Simulation summary

## O vacancy that has trapped two H in amorphous In–Ga–Zn oxide of composition In:Ga:Zn = 1:1:4
HSE06 (relaxed in HSE06) results
remark: a learned potential made the glass; not checked against measurements
site-to-site standard deviation of the H incorporation energy into the vacancy from H2 gas, per H, q = 0 (empty) and q = 0 (filled), EF at the CBM: 0.22 eV
site-to-site standard deviation of the H incorporation energy into the vacancy from H2 gas, per H, q = +2 (empty) and q = 0 (filled), EF at the CBM: 0.18 eV

## two H at a single O vacancy site in amorphous In Ga oxide with In and Ga in the atomic ratio 2:1
HSE06 (relaxed in HSE06) results
remark: a learned potential made the glass; not checked against measurements; only 4 of 8 sites gave a value
site-to-site standard deviation of the H incorporation energy into the vacancy from H2 gas, per H, q = 0 (empty) and q = 0 (filled), EF at the CBM: 0.20 eV

## O vacancy that has trapped two H in amorphous In–Ga–Zn oxide of composition In:Ga:Zn = 4:2:3
DD-PBE0 results
remark: a learned potential made the glass; not checked against measurements
site-to-site standard deviation of the H incorporation energy into the vacancy from H2 gas, per H, q = 0 (empty) and q = 0 (filled), EF at the CBM: 0.11 eV
site-to-site standard deviation of the H incorporation energy into the vacancy from H2 gas, per H, q = +2 (empty) and q = 0 (filled), EF at the CBM: 0.18 eV

## O vacancy holding one H in amorphous Ga-Zn oxide (Ga:Zn = 2:1)
DFT-HSE06 results
remark: a learned potential made the glass; not checked against measurements
site-to-site standard deviation of the H incorporation energy into the vacancy from H2 gas, per H, q = 0 (empty) and q = +1 (filled), EF at the CBM: 0.36 eV
site-to-site standard deviation of the H incorporation energy into the vacancy from H2 gas, per H, q = +2 (empty) and q = +1 (filled), EF at the CBM: 0.50 eV

## substitutional hydrogen on an oxygen site, H_O, in amorphous indium gallium zinc oxide (In:Ga:Zn = 3:1:1)
DD-PBE0 results
remark: a learned potential made the glass; not checked against measurements
site-to-site standard deviation of the H incorporation energy into the vacancy from H2 gas, per H, q = 0 (empty) and q = +1 (filled), EF at the CBM: 0.43 eV
site-to-site standard deviation of the H incorporation energy into the vacancy from H2 gas, per H, q = +2 (empty) and q = +1 (filled), EF at the CBM: 0.43 eV